formula & space group & case & functional & remark & formation energy [eV] \\
\hline
TiAgSc$_2$N$_4$ & #187 & neutral titanium antisite on the silver site, 32-atom supercell, referenced to the pure elements & WC & doubtful: it includes the strain energy of another functional's geometry & -7.43 \\
Al$_2$GaN$_3$ & #156 & neutral lithium interstitial, 24-atom supercell, referenced to the pure elements & GGA-PBEsol & - & 2.26 \\
Mo$_3$WSe$_6$Te$_2$ & #156 & neutral tungsten antisite on the selenium site (site 2 of 6), 36-atom supercell, referenced to the pure elements & vdW-DF-cx & doubtful: it includes the strain energy of another functional's geometry & 5.53 \\
W$_4$Nb & #139 & neutral niobium antisite on the tungsten site (next to 4 Nb and 4 W), 25-atom host supercell, W-rich regime & GGA-PBEsol & - & 0.20 \\
SnGe$_3$SSe$_3$ & #6 & neutral vacancy on the tin sublattice, 32-atom supercell, referenced to the pure elements & PET-OMat-S (machine-learned potential) & doubtful: it includes the strain energy of another functional's geometry & 1.32 \\
InN (indium(III) nitride) & #216 & neutral vacancy on the indium sublattice, 32-atom host supercell, N-rich regime & GGA-PBEsol & - & 6.55 \\
coesite (silicon dioxide) & - & neutral vacancy on the oxygen sublattice (site 3 of 5), 24-atom host supercell, O-rich regime & SevenNet-l3i5 (machine-learned potential) & - & 6.50 \\
Mg2AuCu3 & R-3m & neutral Mg-on-Au antisite, under -0.75% of biaxial strain in the (0001) plane ({111} on the underlying cubic axes), 24-atom cell, from the pure elements & GGA-PBE & - & 0.96 \\
Al$_3$InMg$_2$O$_8$ & #8 & neutral vacancy on the oxygen sublattice (site 6 of 8), 56-atom supercell, referenced to the pure elements & PBE+D3(BJ) & doubtful: it includes the strain energy of another functional's geometry & 5.29 \\
ordered Ge$_{0.5}$Si$_{0.5}$O$_2$ & #14 & neutral germanium antisite on the silicon site, 36-atom supercell, referenced to the pure elements & revPBE & doubtful: it includes the strain energy of another functional's geometry & 2.95 \\
Al$_3$N$_2$As & #44 & neutral arsenic antisite on the aluminum site (4-fold site), 30-atom supercell, referenced to the pure elements & MACE-MPA-0 (machine-learned potential) & - & 2.96 \\
double perovskite La2CrFeO6 & R-3 & neutral O vacancy, 30-atom cell, from the pure elements & GGA-PBEsol & - & 4.53 \\
Hf (hafnium) & #225 & neutral hydrogen interstitial, 27-atom supercell, referenced to the pure elements & GGA-PBE & doubtful: it includes the strain energy of another functional's geometry & -0.49 \\
ordered Ga$_{0.125}$Al$_{0.875}$N & #25 & neutral vacancy on the aluminum sublattice (site 2 of 5), 32-atom supercell, referenced to the pure elements & GGA-PBEsol & - & 9.42 \\
ordered Sn$_{0.5}$Si$_{0.5}$C & #156 & neutral vacancy on the tin sublattice (site 2 of 2), 32-atom supercell, referenced to the pure elements & optB86b-vdW & doubtful: it includes the strain energy of another functional's geometry & 5.48 \\
Al$_5$W & #182 & neutral vacancy on the tungsten sublattice, 48-atom host supercell, W-rich regime & MACE-MPA-0 (machine-learned potential) & - & 2.38 \\
CuAu-ordered In$_{0.5}$Al$_{0.5}$As & #115 & neutral vacancy on the arsenic sublattice, 32-atom supercell, referenced to the pure elements & GGA-PBEsol & doubtful: it includes the strain energy of another functional's geometry & 3.35 \\
NbWS3Te & P3m1 & neutral S vacancy (site 3 of 3), 24-atom cell, from the pure elements & PET-OMat-S (machine-learned potential) & doubtful: it includes the strain energy of another functional's geometry & 3.16 \\
AlGa$_2$InO$_6$ & #146 & neutral vacancy on the indium sublattice, 40-atom supercell, referenced to the pure elements & GGA-PBEsol & - & 7.98 \\
IrTiO$_4$ & #65 & neutral vacancy on the oxygen sublattice (next to 1 Ir and 2 Ti), 24-atom supercell, referenced to the pure elements & PW91 & doubtful: it includes the strain energy of another functional's geometry & 3.68 \\
cinnabar-type mercuric telluride & - & neutral vacancy on the tellurium sublattice, biaxially strained by +2.25% in the (0001) plane, supercell of 24 atoms, tellurium-rich & r2SCAN+D4 & doubtful: it includes the strain energy of another functional's geometry & 1.05 \\
Zn$_2$CdS$_3$ & #156 & neutral vacancy on the sulfur sublattice (site 6 of 6), 36-atom supercell, referenced to the pure elements & optB88-vdW & doubtful: it includes the strain energy of another functional's geometry & 4.01 \\
W$_2$C (tungsten semicarbide) & #162 & neutral vacancy on the carbon sublattice (site 2 of 2), 27-atom host supercell, W-rich regime & GGA-PBE & - & 0.07 \\
AlGaBAs$_3$ & #156 & neutral aluminum antisite on the gallium site, 24-atom supercell, referenced to the pure elements & r²SCAN & - & -0.29 \\